DFT results

Within GW (G0W0 from r2SCAN), tetragonal K₂PdSnS₄ (space group I4/mcm) (start: r²SCAN) is found to have a computed bandgap of 2.76 eV.
Within r2SCAN, CaMgHf2N4 (space group P2/c) is found to have a hydrogenic donor ionization energy E_D of 0.6 meV, an effective Bohr radius of a hydrogenic donor of 129.7 Å and a static relative permittivity ε_r screening a point charge of 99.3.
tetragonal BeGa₂SnAs₄ (space group I4̄) was studied in r2SCAN, where its cell volume per atom equals 22.5 Å3/atom.
Within HSE06, orthorhombic Sr₂PdO₃ (space group Immm) is found to have a computed lowest direct bandgap of 2.31 eV and a computed band gap including spin-orbit coupling of 2.04 eV.
The (3 1 1̄) face of monoclinic Ca₂Sn₃O₈ (space group C2/m) was studied in r2SCAN, where its surface energy σ equals 0.98 J m⁻².
The (1 0 0) face of cubic BaPbAlTaO₆ (space group F4̄3m) was studied in r2SCAN, where its surface energy σ equals 1.08 J m⁻².
Within r2SCAN, monoclinic Hg₂InGa₂AlS₈ (space group C2) is found to have a net magnetic moment μ of 0.00 Bohr magnetons per atom.
Within r2SCAN, the (1 1 6) face of tetragonal CaCoNiSi₂ (space group I4̄m2) is found to have a work function of 3.78 eV.